Calculated properties

Formula; Symmetry; Functional; Result
Cs8Au3Br4; C2/m; r²SCAN+rVV10; "gap slope with pressure -52.3 meV/GPa; theoretical gap slope with log volume 0.56 eV; theoretical least direct gap slope with log volume 0.23 eV; log moment slope with log volume -0.01; hydrostatic bulk modulus 10.7 GPa"
Sc8As3PTe4; R-3m; r²SCAN; "absorption of a small sphere in water (400 to 700 nm) 12 μm²/μm³; absorption of a small sphere in water (700 to 1350 nm) 9.6 μm²/μm³"
WVF6; R-3; r²SCAN+U; "elastic constant (C11) 45.5 GPa; elastic constant (C12) 0.3 GPa; elastic constant (C13) 26.7 GPa; elastic constant (C33) 77.6 GPa; elastic constant (C44) 39.6 GPa; elastic constant (C14) -20.5 GPa"
AlGa2AsTe3; Cm; r²SCAN+rVV10; distance to the next valence band 0.66 eV